Calculated properties

Within a mean-field microkinetic model on optB88-vdW//rev-vdW-DF2 (worse than guessing on published processes), Ru thermal ALD on the Ru(101̄5) surface with sequential Ru(cymene)(chd), O₂ and H₂ pulses (doses: 10 Pa for 2 s then 100 Pa for 10 s then 100 Pa for 10 s, with 5 s purges, chd: 1,3-cyclohexadiene, cymene: p-cymene) (remark: this model missed its lab check; every site acts as a step edge in the model; the precursor already loosens a ligand as it lands; the model has no sink for the precursor's carbon, so any that stays limits growth; the window has gaps; near this end, growth that counts as self-limited may still rise with the dose; near this end, a gap in growth may be false, as a full layer can jam in the model) is found to have a low-temperature edge of the ALD window for temperatures scanned from 50 to 400 °C of 150 °C. Within LAK on r2SCAN geometries, a Zn atom (bonded to 4 O; to 5 O without the defect; 3.72 Å from the defect) at interstitial H (charge -1; as H on metal; nearest metals Zn at 1.7 Å, Ga at 1.9 Å, Zn at 2.4 Å, Ga at 2.5 Å and In at 3.4 Å) in non-crystalline In–Ga–Zn oxide with [In]:[Ga]:[Zn] = 1:2:1 (remark: such values missed their lab check; a learned potential made the glass; usually not the lowest form at this charge) is found to have a ⁶⁷Zn NQCC (C_Q) of -22.7 MHz. the gas-phase reaction Sn(allyl)Me3 → SnMe3 + allyl was studied in a collision-limit estimate on CCSD(T)//PBE0-D3(BJ) (remark: not checked against measurements; the program warned about an electronic state), where its log10 of the upper-bound first-order rate constant (s⁻¹) in the high-pressure limit at 400 °C equals 0.4. Within LC-ωPBE-D3(BJ)/SMD//B3LYP-D4, Si–Ge bond oxidation by aqueous H₂O₂/NH₃ in the SiH₃-GeH₃ cluster model of SiGe (3 further explicit waters, etchant at 1 mol/L, its parts already together, multistep oxidation) (remark: this method missed its lab check; ωB97M-V's barriers for Ge and SiGe are far above those from measured etch rates) is found to have a free energy of activation ΔG_act (25 °C, max. rise from reactants or any prior minimum) of 102.3 kJ/mol and a log10(k_Eyring/s⁻¹) per bond at 25 °C with 1 mol/L pre-associated etchant of -5.1. the reaction MoO₂Br₂* + SiI₃* → MoO₂Br* + SiBrI₃* on hexagonal MoSi₂(101̄1) with Si termination was studied in optB88-vdW//rev-vdW-DF2 (remark: this method puts whole depositions too far uphill; the surface itself rearranges; an adsorbate has partly split), where its ΔE_rxn (species adsorbed separately) equals 0.85 eV. Substitutional W (W_C) in C (#227) (charge -1, 1 unpaired electron) was studied in r2SCAN (remark: rough, as its electronic state depends on the k-points), where its off-centre shift of tungsten relative to the lattice site equals 0.01 Å. The N–Cu complex (N_O–Cuᵢ) in corundum (Al₂O₃) (charge +2, spin 1, about C1 symmetry, nucleus: O with 4 Al at 1.90 to 2.09 Å and 1 Cu at 1.94 Å, 1.94 Å from the atom with the most spin, mean of 2 alike) was studied in HSE06, where its ¹⁷O hyperfine coupling (Axx + Ayy + Azz)/3 equals -21.0 MHz, its ¹⁷O dipolar hyperfine coupling T (A∥ = a_iso + 2T) equals -12.0 MHz, its Voronoi spin population of the atom equals 0.128 electrons, its PAW-sphere s spin population of the atom equals 0.006 electrons and its p contribution to the site's PAW-sphere spin magnetisation equals 0.113 electrons. O interstitial in amorphous In-Zn-O (In:Zn = 1:1) (mean over sites) was studied in HSE06 (relaxed in HSE06) + transition-state theory with r2SCAN prefactors (remark: a learned potential made the glass; not checked against measurements; it may sooner change its charge at most sites; a lower hop is often missed), where its log10 of the O-O bond-switching rate per second to another O pair over the lowest barrier, charge 0, T = 100 °C equals -7.4, its log10 of the O-O bond-switching rate per second to another O pair over the lowest barrier, charge 0, T = 250 °C equals -1.5 and its log10 of the O-O bond-switching rate per second to another O pair over the lowest barrier, charge 0, T = 400 °C equals 1.7. A metal with a share of the trapped electrons at an O vacancy (charge 0) in amorphous oxide of In and Zn in the atomic ratio 2:1 was studied in r2SCAN (remark: such values missed their lab check, which had only other elements; a learned potential made the glass; some sites may ionize in a larger cell; some sites aren't minima in HSE06; some sites include a lasting rearrangement of the glass), where its 34-site mean of the magnitude of C_Q = eQV_zz/h for In-115 where the atom in question is In equals 216 MHz, its smallest ¹¹⁵In NMR quadrupolar coupling magnitude C_Q among 34 sites where the atom in question is indium equals 98 MHz, its largest absolute ¹¹⁵In quadrupole coupling constant C_Q among 34 sites where the atom is In equals 429 MHz, its 1σ scatter of absolute ¹¹⁵In C_Q values over 34 sites occupied by In equals 77 MHz, its ¹¹⁵In C_Q magnitude (mean of the 9 sites with 3 O neighbors) equals 249 MHz and its ¹¹⁵In C_Q magnitude (mean of the 22 sites with 4 O neighbors) equals 214 MHz. The Nb–O complex (Nb_Hf–Oᵢ) in monoclinic HfO₂ (in its lowest form at each charge) was studied in DD-r2SCAN (remark: not checked against measurements), where its defect relaxation volume in charge state -1 at EF = E_VBM equals -1.2 Å^3, its Ω_rel for q = -1 with EF at the conduction-band minimum equals -2.5 Å^3, its slope of defect formation energy vs. (001) biaxial tensile strain, charge state -1, Fermi level at VBM equals 114 meV/% and its rate of change of formation energy with axial tensile strain, stress applied along [100] only, charge -1, electron chemical potential at the valence band maximum equals 46 meV/%. solid Fe2(C2H4OSe2)(CO)6 (C2H4OSe2 has SMILES [Se-]COC[Se-]) (molecular crystal, space group P21, 2 formula units per primitive cell, an ordered model of a disordered crystal) was studied in rev-vdW-DF2, where its density ρ equals 2.409 g/cm3, its lattice parameter along the unique axis equals 13.265 Å and its lowest optic mode frequency at the Brillouin-zone centre equals 22 cm⁻¹. H₂ adsorbed on silicon-terminated NiSi₂(111) after deposition of 15.6 at./nm² of silicon (1.15 nm² cell) was studied in rev-vdW-DF2, where its hydrogen–hydrogen bond length in the adsorbate equals 0.75 Å. Be on Si's site next to N on C's site in 4H-SiC (P63mc) (in its lowest form at each charge) was studied in r2SCAN (remark: not checked against measurements), where its acceptor ionization energy (0/−1) equals 0.29 eV, its pressure dependence of the (0/-1) level above EV, d(ET − EV)/dP equals 1 meV/GPa and its ∂(E_CBM − ε(0/-1))/∂P equals 1 meV/GPa. The Ga–Nb complex (Ga_Zr–Nb_Zr) in baddeleyite (ZrO₂) (charge -1, spin 1/2, about C1 symmetry) was studied in DD-PBE0 on HSE06 geometries, where its net unpaired spin on all gallium atoms combined equals 0.01 electrons, its net unpaired spin on all niobium atoms combined equals 0.76 electrons, its net unpaired spin on all oxygen atoms combined equals 0.19 electrons and its net unpaired spin on all zirconium atoms combined equals 0.05 electrons. The band of the antisymmetric Mo-Cl stretch of Cl bonded to Al and Mo (mixed with the antisymmetric Al-Mo stretch of Mo bonded to four Al and four Cl; Al-Cl stretch of Cl bonded to Al and Mo; one mode per cell) at the reacting site after the step MoCl5 → MoCl4* + Cl* on bare Al(111) (1.1 nm² cell) was studied in rev-vdW-DF2 (remark: not checked against measurements; the product may have lower forms), where its absolute IR intensity A per cell (E-field perpendicular to the surface) equals 5.9 km/mol. the surface reaction Ni(CH₂CHCH₂)₂* + H* → Ni(CH₂CHCH₂)* + CH₃CHCH₂* on an Al/Ni-terminated NiAl(110) slab precovered with 10.7 H adatoms per nm² (0.94 nm² cell) was studied in RPBE//rev-vdW-DF2 (remark: the layer rearranges into a higher form than its reference, and a lower one may exist), where its E_act vs. separately adsorbed reactants equals 0.89 eV.